Calculated properties

a single Ni adatom on Au(111) under 3% of biaxial tension / RPBE (remark: the same calculation in r2SCAN+rVV10 missed its lab check on metal adatoms; functionals disagree on its spin) / adsorption energy from the free atom (negative if bound) -2.678 eV
4H-SiC (P63mc), Mo on Si's site, 4H polytype, quasi-cubic (k) Si site, charge +1, 1 unpaired electron / HSE06 (remark: rough, as its electronic state depends on the k-points; the force constants are rough) / on-site force constant of Mo (softest direction) 21.1 eV/Å² / on-site force constant of Mo (intermediate direction) 25.7 eV/Å² / on-site force constant of Mo (stiffest direction) 34.1 eV/Å²
HfO2 (Pca21), interstitial O next to interstitial O, charge +1, spin 1/2, about C1 symmetry, nucleus: O with 3 Hf at 2.07 to 2.16 Å, 2.63 Å from the atom with the most spin / DD-PBE0 on HSE06 geometries (remark: this charge is never the stable one; the electron may be partly the host's own) / isotropic ¹⁷O hyperfine coupling a -5.00 MHz / axial ¹⁷O hyperfine coupling b (A∥ = a + 2b) -3.47 MHz / quadrupole coupling eQVzz/h of ¹⁷O 2.25 MHz / net spin on the atom (in its Voronoi cell) 0.019 electrons
SiH3N(C(CH3)(NCH3))(CH3)* → Me-amd* + SiH3* on the Co(0001) surface, Me-amd: N,N'-dimethylacetamidinate / harmonic transition-state theory on rev-vdW-DF2 (remark: this method missed its lab check on barriers; it probably has a faster way to split; only an estimate, as no saddle converged; a reactant or product has no intact minimum) / log10 of the backward rate constant in s⁻¹ (300 °C, per site at unit coverages) -7.8
α-cristobalite SiO2(101) slab bearing 4.9 single silanols (≡Si-OH) per square nanometer of surface, band of the O-H stretch of weakly hydrogen-bonded OH bonded to Si (the higher in wavenumber of 2 such; 2 modes per cell) at the reacting site before the step O-SiMe3* + AlCl3 → O-AlCl2* + SiMe3Cl (earlier: SiMe3(NMe2) binds at O-H and loses NMe2 as HNMe2), 1.6 nm² cell / r2SCAN+rVV10 / mean length of the stretching bonds 0.965 Å / Cartesian force constant between the bond's two atoms (along the bond) 48.6 eV/Å² / hydrogen-bond length from H to O 2.42 Å
Ge(100) 2×1 with both atoms of every dimer bearing one Cl, etch step (*Ge)GeCl3 + F(g) → *Ge• + GeCl3F(g) (F• breaking the last Ge-Ge back bond; once the site has reacted with 2 Cl2), 1.28 nm² cell / RPBE//r2SCAN+rVV10 (remark: r2SCAN+rVV10 missed its lab check on barriers; includes the strain of a crowded layer; no saddle was found; semilocal DFT tends to lower or remove radicals' barriers) / overall barrier (largest rise from any state to a later one, desorption included) 0.00 eV
Mo Σ7 (321)[-111] symmetric tilt GB (bcc) containing Bi, one solute atom per 0.93 nm² / r2SCAN (remark: not checked against measurements) / free-surface segregation energy from a substitutional site in bulk Mo (negative if bound) (solute left where the cleavage finds it) -3.59 eV
surface reaction SiH3Cl_ad → SiH2Cl_ad + H_ad on Si-terminated WSi2(112) (tetragonal phase) in the presence of 6.4 coadsorbed Br per nm², 1.24 nm² cell / RPBE//rev-vdW-DF2 (remark: the layer has a lower arrangement that the search missed; the surface itself rearranges; the layer rearranges into a higher form than its reference, and a lower one may exist; the clean surface's value is doubtful; it binds differently on the clean surface) / energy of the transition state less that on the clean surface, both relative to the gas 1.71 eV